formula	space group	method	DOS near E_F (about ±0.4 eV) [states/eV per atom]
PbSiGe2	R3m	r²SCAN	0.118